Q: What does r2SCAN+rVV10 give for Mg4Pt4GeSb3 in P-43m?
A: The formation energy from the elements is -0.70 eV/atom.

Task: estimate the r²SCAN result for CoNi3Si8 in R-3m.
Answer: formation energy from the elements -0.39 eV/atom

Task: estimate the r²SCAN result for spinel CuCr2Te4.
Answer: formation energy from the elements -0.40 eV/atom

Task: estimate the r²SCAN result for Cu2Zn3Se5 in R3m.
Answer: formation energy from the elements -0.56 eV/atom

Q: What does r²SCAN give for PrBiHf2O7 in Ima2?
A: The formation energy from the elements is -3.21 eV/atom.

Task: estimate the r²SCAN result for BaLa2ZnTe5 in I4/mcm.
Answer: formation energy from the elements -1.60 eV/atom

Task: estimate the HSE06 result for TiWRu4ZnSn in P4/mmm.
Answer: formation energy from the elements -0.47 eV/atom

Task: estimate the r²SCAN result for RhAsTe in P213.
Answer: formation energy from the elements -0.55 eV/atom

Task: estimate the r2SCAN+rVV10 result for La2SF4 in R-3m.
Answer: formation energy from the elements -4.12 eV/atom

Task: estimate the r²SCAN result for NaSc2AsS2 in R3m.
Answer: formation energy from the elements -1.84 eV/atom

Q: What does r²SCAN give for ThSiC2 in I-42d?
A: The formation energy from the elements is -0.13 eV/atom.

Task: estimate the r²SCAN result for KTP-type KGeO(PO4).
Answer: formation energy from the elements -2.24 eV/atom